Calculated properties

r2SCAN gives Sc8Ti9TaB36 [R-3m] a net moment of 0.0 μB/atom.
r2SCAN predicts that CaTe3 [P-42_1m] has a net moment of 0.0 μB/atom.
HSEsol gives BeCd3Te12Zn8 [P1] a net moment of 0.0 μB/atom.
r2SCAN predicts that Ga12In8La11O48Zr [F222] has a net moment of 0.0 μB/atom.
HSE06 predicts that O11Se2V2 [C2/c] has a net moment of 0.0 μB/atom.
r2SCAN gives GaInS4Zn [I-4] a net moment of 0.0 μB/atom.
r2SCAN gives Na3ZrTaSi3O12 [Cc] a net moment of 0.0 μB/atom.
r2SCAN+rVV10 gives InZr8 [Cmcm] a net moment of 0.0 μB/atom.
r2SCAN predicts that In3MgPd2 [Fd-3m] has a net moment of 0.0 μB/atom.
r2SCANh gives Ag4Ir3O32S8V [P-1] (remark: the magnetic order is undecided) a net moment of 0.0 μB/atom.
r2SCAN+rVV10 gives As2Be2Mg [P-3m1] a net moment of 0.0 μB/atom.
r2SCAN gives C4HfTa3 [Cmmm] a net moment of 0.0 μB/atom.
r2SCAN+U predicts that Magnéli phase O15Ti8 has a net moment of 0.0 μB/atom.
r2SCAN+rVV10 gives GdGeZn [P6_3/mmc] a net moment of 0.0 μB/atom.
r2SCANh predicts that Zn16Si8O31Te [P1] has a net moment of 0.0 μB/atom.
r2SCAN predicts that Cr2MoO6 [P4_2/mnm] has a net moment of 0.0 μB/atom.